{"compound": "HfZr3C2", "space_group": "P-3m1", "method": "r²SCAN", "bulk modulus [GPa]": 124}
{"compound": "InAsTe3", "space_group": "P2_1/m", "method": "optB86b-vdW", "exfoliation energy [meV/Å²]": 24.0, "depth of a free layer's highest filled level below the vacuum's [eV]": 5.13, "net moment of a free layer [μB per nm²]": 0, "calculated excess of a free layer's band gap over the crystal's [eV]": 0.00, "step in the vacuum level across a free layer [eV]": 0.00}
{"compound": "(001)-oriented TiPd2 surface", "space_group": "I4/mmm", "method": "r²SCAN", "work function [eV]": 4.60}
{"compound": "double perovskite LiLa2MoO6", "method": "r²SCAN+U", "largest atomic moment [μB]": 0.51, "magnetisation [T]": 0.09, "lead of parallel spins over the best other order [meV per magnetic atom]": 1}
{"compound": "Nb3SiC", "space_group": "Cmcm", "method": "PBEsol+DMFT at 600 K with a fixed double counting, paramagnetic", "paramagnet's gap by DMFT [eV]": 0.0, "mass enhancement by DMFT": 1.08, "electronic heat capacity coefficient γ by DMFT, per formula unit [mJ/(mol K²)]": 6.9, "largest instantaneous local moment along one axis by DMFT [μB]": 1.71, "paramagnet's largest lasting local moment along one axis by DMFT [μB]": 0.10}
{"compound": "BaBS3", "space_group": "P1", "method": "r²SCAN", "net moment [μB/atom]": 0.00}
{"compound": "chalcopyrite silver gallium selenide", "space_group": "I-42d", "measured": "formation enthalpy = -239.4 kJ/mol, or -0.6203 eV/atom (298 K, EMF)", "method": "r²SCAN", "energy of formation [eV/atom]": -0.54}
{"compound": "Ti3MoB4", "space_group": "Amm2", "method": "r²SCAN", "volume [Å³/atom]": 10.4}
{"compound": "Ta2NbOs", "space_group": "Fm-3m", "method": "r²SCAN", "net moment [μB/atom]": 0.00}
{"compound": "(0001)-oriented Ru4Ir5 surface", "space_group": "R-3m", "method": "r²SCAN", "surface energy [J/m2]": 2.40}
{"compound": "MgAgAs-type TiPtGe", "system": "temperature: 300, doping: 20", "method": "scattering in proportion to the density of states in r²SCAN with spin-orbit coupling", "Seebeck coefficient with 10²⁰ electrons per cm³ at 300 K, with scattering in proportion to the density of states [μV/K]": -109, "Seebeck coefficient with 10²⁰ holes per cm³ at 300 K, with scattering in proportion to the density of states [μV/K]": 150}
{"compound": "HfZr4C4", "space_group": "C2/m", "method": "r²SCAN", "shear modulus [GPa]": 142, "Young's modulus [GPa]": 339}
{"compound": "Ni3Ir2", "space_group": "R-3m", "method": "r²SCAN", "volume [Å³/atom]": 12.4}
{"compound": "In4GeS4", "space_group": "Pa-3", "method": "r²SCAN", "bulk modulus [GPa]": 33}
{"compound": "(111)-oriented NiIn5 surface", "space_group": "Pmma", "system": "spin-paired calculation", "method": "r²SCAN", "surface energy [J/m2]": 0.52}
{"compound": "MnRhAs", "space_group": "P-62m", "method": "r²SCAN", "density [g/cm³]": 8.58, "energy above competing phases [meV/atom]": -19, "cohesive energy [eV/atom]": 4.36, "states at Fermi level [per eV per atom]": 0.54}